Simulation summary

rev-vdW-DF2 run on cyclo-C(CH2CH3)(SiCl3)CHCHCHCH_ads at the Ni/Si-terminated NiSi(111) surface finished: nearest-neighbour C_ads–Si_surf distance = 1.90 Å, nearest-neighbour C_ads–Ni_surf distance = 2.11 Å, largest C-C bond length inside the adsorbate = 1.56 Å, C–Si bond length in the adsorbate = 1.93 Å, Si–Cl bond length in the adsorbate = 2.06 Å